Within DFT-LDA, hexagonal Ga2TeSe in P63mc, no. 186 is found to have an E_f of -0.40 eV atom⁻¹.
tetragonal Bi2SnHg in P42/mmc, no. 131 was studied in r2SCAN+SOC (remark: doubtful: it includes the strain energy of another functional's geometry), where its E_f equals 0.19 eV atom⁻¹.
Measurements on TaKO3 (cubic perovskite, Pm-3m) find a density of 7.012 g/cm³. Within HSE06 hybrid DFT, orthorhombic TaKO3 in Cmmm, no. 65 is found to have a density ρ of 6.645 g/cm3, a mean nearest-neighbour distance of 2.131 angstrom, a lattice constant a of 5.854 angstrom, a b-axis length of 11.62 angstrom, a lattice constant c of 3.939 angstrom and a minimum Ta–neighbor distance d_min of 1.972 angstrom.
tetragonal Bi2ZnNi9 in P4/mmm, no. 123 was studied in r2SCAN meta-GGA, where its V/N equals 12.7 Å³/atom.
InS in Pnnm (+3.38% shear strain between [010] and [100]) was studied in r2SCAN meta-GGA, where its E_onset (α = 10 μm⁻¹) equals 2.288 eV, its reflectivity at 589 nm equals 30.84 %, its refractive index at a wavelength of 589 nm equals 3.497, its absorption index k at 589 nm equals 0.059, its refractive index at a wavelength of 193 nm equals 1.760 and its absorption index k at 193 nm equals 1.895.
tetragonal Ge4SSeTe2 in I-42m, no. 121 was studied in DFT (PBEsol), where its reflectivity at 589 nm equals 42.69 %, its refractive index at a wavelength of 589 nm equals 2.867, its absorption index k at 589 nm equals 2.249, its refractive index at a wavelength of 193 nm equals 1.152 and its absorption index k at 193 nm equals 2.106.
Within r2SCAN meta-GGA, rhombohedral YSiO in R-3m, no. 166 is found to have an E_onset (α = 10 μm⁻¹) of 2.006 eV, a reflectivity at 589 nm of 34.24 %, a refractive index at a wavelength of 589 nm of 3.730, an absorption index k at 589 nm of 0.562, a refractive index at a wavelength of 193 nm of 1.772 and an absorption index k at 193 nm of 1.606.
L12 Rh3V was studied in DFT-LDA, where its elastic stiffness constant C44 equals 227.3 GPa, its Hill-averaged Poisson ratio equals 0.248, its longitudinal sound speed in the polycrystalline material equals 6.909 km s⁻¹, its shear sound speed (polycrystalline) equals 3.997 km s⁻¹ and its θD^el equals 561.6 K.